When the Cu_Ru substitution at the CSL Σ7 (321)[$\bar{1}$11] symmetric tilt boundary in RuAl (CsCl structure) (solute on the roomiest Ru site, 1.00 nm² of boundary per solute atom) is calculated with r2SCAN (remark: not checked against measurements), the bulk-to-segregation-site energy difference for the solute, substitutional in bulk RuAl as reference (negative = exothermic segregation) is 0.30 eV.